First-principles data

DFT (PBEsol) predicts that V$_{2}$CTe (P6$_{3}$/mmc) has a second-order elastic constant C$_{33}$ of 267.9 GPa, a second-order elastic constant C$_{44}$ of 50.44 GPa, a Poisson's ratio (Hill) of 0.315, a speed of sound (longitudinal, polycrystalline) of 5.831 km s⁻¹, an isotropic aggregate V$_{S}$ of 3.029 km s⁻¹ and an elastic Debye temperature θ$_{D}$ of 424.9 K.
PBEsol+D3 gives lithium hexafluoroplumbate (Li$_{2}$PbF$_{6}$) (R3) a second-order elastic constant C$_{33}$ of 42.42 GPa, a second-order elastic constant C$_{44}$ of 16.65 GPa, a Poisson's ratio (Hill) of 0.271, a speed of sound (longitudinal, polycrystalline) of 3.334 km s⁻¹, an isotropic aggregate V$_{S}$ of 1.868 km s⁻¹ and an elastic Debye temperature θ$_{D}$ of 268.1 K.